Computed values

Formula  Symmetry  Case  Theory  Remark  Result
GaP  F-43m, No. 216  90° Shockley partials, Burgers vector 1/6⟨112⟩, line along ⟨110⟩, glide plane (111), core structure: glide set, with the single-period reconstruction, dipole array with cores 19 Å apart  HSE06 on r2SCAN geometries  the same calculation in r2SCAN missed its lab check; the cell has little or no gap, so it may not be converged  core energy relative to the lowest-energy core structure in r2SCAN, average of the Ga and P cores 0.054 eV/Å
Ge  Fd-3m, No. 227  Frank partial at the edge of a vacancy-type faulted loop, Burgers vector 1/3⟨111⟩, line along ⟨110⟩, fault plane (111), core structure: 5/7 ring, with every atom fourfold, dipole array with cores 17 Å apart  dielectric-dependent r2SCAN hybrid on r2SCAN geometries  the same calculation in r2SCAN missed its lab check; the cell has little or no gap, so it may not be converged; an electronic state is unsure; the structures' cores lie at unlike spacings  relative core energy ΔE_core (vs the r2SCAN ground-state core) 0.053 eV/Å